DFT results

GGA-PBEsol predicts that a (010) film of LiFePb2O6 (about 8 Å thick (on the ordered crystal's own axes)) (remark: not the ground state) has a work function of 5.02 eV.